Computed values

Compound  Symmetry  Case  Functional  Remark  Surface energy per unit area [J m⁻²]  lab value
Rh6Zn5B  Immm  (010) surface, 8.9 Å film  HSE  doubtful: it includes the strain energy of another functional's geometry  1.84  -
Mg2C  Fm-3m  (111) surface, 9.4 Å film  PET-OMAD-S (machine-learned potential)  -  0.93  -
Sc₅RhIn₄  #123  (101) surface, t_film = 12.5 Å  PET-OMat-S (machine-learned potential)  -  1.16  -
FrPbBi  #44  (010) surface, t_film = 14.3 Å  r²SCAN  -  0.17  -
CsHS  I4/m  (101) surface, 18.0 Å film  PET-OMAD-S (machine-learned potential)  -  0.13  -
Hf₂NbAg  #123  (110) surface, t_film = 7.1 Å  HISS  doubtful: it includes the strain energy of another functional's geometry  2.04  -
Co₂NiAl₃  #123  (101) surface, t_film = 10.7 Å  HSE  doubtful: it includes the strain energy of another functional's geometry  2.67  -
Cs5AuAs2  R-3m  (11-20) surface, 15.3 Å film  AM05  doubtful: it includes the strain energy of another functional's geometry  0.29  -
Ru₅Rh  #187  (112̄0) surface, t_film = 5.4 Å  r²SCAN  -  3.43  -
Rb₂CdF₄  #139  (001) surface, t_film = 20.7 Å  LDA (VWN)  doubtful: it includes the strain energy of another functional's geometry  0.26  -
Co₅Pd  #123  (110) surface, t_film = 3.6 Å  GGA-PBEsol  -  2.52  -
Ta₃Nb₄  #139  (110) surface, t_film = 4.6 Å  GGA-PBEsol  -  2.45  -
Mg3WO6  P21/c  (001) surface, 11.3 Å film  r²SCAN  -  1.32  -
Ti₃W₄  #166  (0001) surface, t_film = 6.3 Å  EAM (force field)  -  3.51  -
Zr₆N₅O  #12  (010) surface, t_film = 4.8 Å  r²SCAN  -  3.11  -
BaNiGe  #64  (001) surface, t_film = 11.6 Å  optPBE-vdW  doubtful: it includes the strain energy of another functional's geometry  1.05  -
AgInSn  #216  (110) surface, t_film = 7.0 Å  HSE  doubtful: it includes the strain energy of another functional's geometry  0.57  -
Rh4CoNi4  I4/mmm  (110) surface, 10.8 Å film  DFT-LDA  doubtful: it includes the strain energy of another functional's geometry  2.91  -
Cu2SiS3  Fdd2  (010) surface, 11.0 Å film  SevenNet-l3i5 (machine-learned potential)  -  0.31  -
NbW₃Mo₆  #11  (010) surface, t_film = 8.9 Å  r²SCAN  -  3.12  -
corundum-type gallium oxide  -  (112̄0) surface, t_film = 5.0 Å  GGA-PBEsol  -  1.48  -
B2PSb  R3m  (11-20) surface, 5.2 Å film  PET-OMat-S (machine-learned potential)  -  1.11  -
Y₂ZrSb₃  #139  (100) surface, t_film = 8.5 Å  GGA-PBEsol  -  1.11  -
Ti₅ZnGa₂  #139  (100) surface, t_film = 6.0 Å  HISS  doubtful: it includes the strain energy of another functional's geometry  1.87  -
HgSn₃SbAs  #11  (010) surface, t_film = 6.1 Å  GGA-PBEsol  -  0.45  -
YbPdZn  #62  (001) surface, t_film = 7.8 Å  GGA-PBEsol  -  1.30  -
indium phosphide  #136  (100) surface, t_film = 10.8 Å  GGA-PBEsol  -  0.45  InP (F-43m): surface energy 0.86 J/m² ((110) face, fracture surface energy)
TiGeO4  P21/c  (001) surface, 7.4 Å film  rigid-ion Morse (force field)  -  1.92  -
CdZn₄S₄Se  #119  (100) surface, t_film = 5.8 Å  HSE  -  0.46  -
NbIr5Ga4  P4/mmm  (110) surface, 8.3 Å film  r2SCAN+D3(BJ)+SOC  doubtful: it includes the strain energy of another functional's geometry  2.37  -
ScZr₂Fe  #62  (001) surface, t_film = 8.5 Å  MACE-MPA-0 (machine-learned potential)  -  1.49  -
HgSbP  #156  (112̄0) surface, t_film = 9.6 Å  optB86b-vdW  doubtful: it includes the strain energy of another functional's geometry  0.47  -